Calculated properties

rhombohedral TaLi2AsO6 (No. 146), (0001) biaxial strain, ε = -1.2% | GGA-PBE | elastic strain energy 2.451 meV atom⁻¹ | mean in-plane stress (negative in compression) -3.396 GPa
monoclinic SnHfZn2O6 (No. 14), +3% biaxial strain in (010), no Poisson relaxation | MACE-MPA-0 (machine-learned potential) | elastic strain energy 24.39 meV atom⁻¹ | mean in-plane stress (negative in compression) 10.62 GPa
monoclinic PdPtTi2Si4 (No. 6), (100) biaxial strain, ε = -1.2% | MACE-MPA-0 (machine-learned potential) (remark: doubtful: it relaxed to a cell whose proportions differ from the given one's by over 8%) | elastic strain energy 1.268 meV atom⁻¹ | mean in-plane stress (negative in compression) -1.085 GPa
double perovskite MoZnBa2O6, (001) biaxial strain, ε = -1.5% | GGA-PBEsol | elastic strain energy 3.793 meV atom⁻¹ | mean in-plane stress (negative in compression) -3.070 GPa
rhombohedral ordered AlP0.375As0.625 (No. 160), (0001) biaxial strain, ε = +1% | PET-OMAD-S (machine-learned potential) | elastic strain energy 2.174 meV atom⁻¹ | mean in-plane stress (negative in compression) 1.550 GPa
trigonal Sn6In3CuAu2 (No. 156), (0001) biaxial strain, ε = +1.6% | PET-OMat-S (machine-learned potential) | elastic strain energy 1.845 meV atom⁻¹ | mean in-plane stress (negative in compression) 0.725 GPa
tetragonal zirconium oxysulfide, +2% biaxial strain in (001), no Poisson relaxation | DFT-LDA | elastic strain energy 14.27 meV atom⁻¹ | mean in-plane stress (negative in compression) 8.252 GPa
hexagonal LaH2F (No. 191), ε_[11-20] = -1%, uniaxial | PET-OMAD-S (machine-learned potential) | elastic strain energy 0.483 meV atom⁻¹ | applied uniaxial stress (σ > 0 for tension) -0.847 GPa
cubic ordered Ga0.25Al0.75N (No. 215), (001) biaxial strain, ε = -2% | WC | elastic strain energy 7.830 meV atom⁻¹ | mean in-plane stress (negative in compression) -5.840 GPa
trigonal selenium (No. 152), (0001) biaxial strain, ε = -1.5% | PBEsol+D3(BJ) | elastic strain energy 2.273 meV atom⁻¹ | mean in-plane stress (negative in compression) -0.865 GPa
PdNiSi2 (Pmn21), +0.5% uniaxial strain along [001] | GGA-PBEsol | elastic strain energy 0.117 meV atom⁻¹ | applied uniaxial stress (σ > 0 for tension) 0.609 GPa
hexagonal ordered W0.5Mo0.5SeTe (No. 187), (0001) biaxial strain, ε = -1.2% | MACE-MPA-0+D3(BJ) (machine-learned potential) | elastic strain energy 3.406 meV atom⁻¹ | mean in-plane stress (negative in compression) -2.045 GPa
orthorhombic In2Ag9Au (No. 65), ε_[100] = -0.8%, uniaxial | PET-MAD-S 1.6 (machine-learned potential) | elastic strain energy 0.269 meV atom⁻¹ | applied uniaxial stress (σ > 0 for tension) -0.617 GPa
rhombohedral sodium niobate (No. 160), (0001) biaxial strain, ε = +1.6% | GGA-PBEsol | elastic strain energy 4.929 meV atom⁻¹ | mean in-plane stress (negative in compression) 4.246 GPa
cubic ordered Al0.75Ga0.25As (No. 215), (111) biaxial strain, ε = -2.25% | revPBE+D3(BJ) | elastic strain energy 11.21 meV atom⁻¹ | mean in-plane stress (negative in compression) -4.071 GPa
rhombohedral HgSr2B2O6 (No. 166), (0001) biaxial strain, ε = -1% | GGA-PBE | elastic strain energy 1.958 meV atom⁻¹ | mean in-plane stress (negative in compression) -2.316 GPa
Ga3Al3P5As (Pmm2), +1% uniaxial strain along [100] | GFN1-xTB (tight binding) | elastic strain energy 0.589 meV atom⁻¹ | applied uniaxial stress (σ > 0 for tension) 0.892 GPa
rhombohedral Sc3YO6 (No. 146), ε_[0001] = +2.4%, uniaxial | GGA-PBEsol | elastic strain energy 3.314 meV atom⁻¹ | applied uniaxial stress (σ > 0 for tension) 3.768 GPa
tetragonal barium triselenide (No. 113), (001) biaxial strain, ε = +1.5% | GGA-PBEsol | elastic strain energy 2.729 meV atom⁻¹ | mean in-plane stress (negative in compression) 1.097 GPa
orthorhombic Ga2Ca5As6 (No. 55), (100) biaxial strain, ε = -2.4% | r²SCAN | elastic strain energy 12.31 meV atom⁻¹ | mean in-plane stress (negative in compression) -3.487 GPa
monoclinic Al5InN6 (No. 8), (100) biaxial strain, ε = -1.2% | GGA-PBEsol | elastic strain energy 3.613 meV atom⁻¹ | mean in-plane stress (negative in compression) -4.220 GPa
C (Fd-3m), +3.6% shear strain between [110] and [001] | PBE+D3(BJ) | elastic strain energy 13.18 meV atom⁻¹ | shear stress 20.49 GPa
orthorhombic ordered Ba0.5Sr0.5ZrO3 (No. 25), ε_[001] = +3%, uniaxial | MACE-MPA-0 (machine-learned potential) | elastic strain energy 5.956 meV atom⁻¹ | applied uniaxial stress (σ > 0 for tension) 3.542 GPa
Li8PbO6 (R-3), +1.6% uniaxial strain along [0001], other dimensions held | WC | elastic strain energy 1.179 meV atom⁻¹ | applied uniaxial stress (σ > 0 for tension) 2.434 GPa
high quartz (silica), ε_[1-100] = +4.5%, uniaxial | non-SCC DFTB (tight binding) | elastic strain energy 10.36 meV atom⁻¹ | applied uniaxial stress (σ > 0 for tension) 5.900 GPa
orthorhombic ordered Ba0.5Sr0.5TiO3 (No. 25), (100) biaxial strain, ε = -1% | rigid-ion Morse (force field) (remark: doubtful) | elastic strain energy 1.839 meV atom⁻¹ | mean in-plane stress (negative in compression) -2.384 GPa
HfTi2Ni3Sn3 (Imm2), +1.6% uniaxial strain along [001], other dimensions held | SevenNet-0+D3(BJ) (machine-learned potential) | elastic strain energy 3.010 meV atom⁻¹ | applied uniaxial stress (σ > 0 for tension) 3.345 GPa
tungsten diselenide, 2D slab, isotropic in-plane strain of +2.4% | GFN1-xTB (tight binding) | elastic strain energy 14.41 meV atom⁻¹ | avg. in-plane σ2D (tension > 0) 2.851 N/m
monoclinic ordered Sn0.5Si2.5C (No. 8), (001) biaxial strain, ε = +1.5% | MACE-MPA-0 (machine-learned potential) | elastic strain energy 3.225 meV atom⁻¹ | mean in-plane stress (negative in compression) 2.099 GPa
cubic chromium disulfide (No. 227), +3% biaxial strain in (001), no Poisson relaxation | PET-OMat-S (machine-learned potential) | elastic strain energy 8.533 meV atom⁻¹ | mean in-plane stress (negative in compression) 2.253 GPa
rhombohedral In3BiO6 (No. 146), ε_[11-20] = +1%, uniaxial | PET-OMAD-S (machine-learned potential) | elastic strain energy 0.613 meV atom⁻¹ | applied uniaxial stress (σ > 0 for tension) 1.473 GPa
TiHf2S3Se3, 2D slab, isotropic in-plane strain of +3% | GGA-PBE | elastic strain energy 17.35 meV atom⁻¹ | avg. in-plane σ2D (tension > 0) 2.352 N/m